DFT results

When the (111) surface of L12 Fe3Ga (6.3 Å thick) is calculated with DFT-LDA, the work function is 5.20 eV.